Computed values

At the BLYP level, Cs2AgF4 (space group Cmce) shows a spin moment of Ag of 0.51 μB.